Q: What does r2SCAN+rVV10 give for an isolated Ru adatom on Cu(111) under 1.5% biaxial compressive strain?
A: The shortest distance to an Cu atom at the transition state of the lowest-barrier hop is 2.41 angstrom, the Δz from the clean surface's topmost atom, at the saddle point of the hop with the lowest activation energy is 1.91 angstrom, the net Bader charge at the saddle point of the lowest-energy hopping path is 0.12 e and the magnitude of the adatom's Hirshfeld spin moment at the transition state of the lowest-barrier hop is 2.61 μB.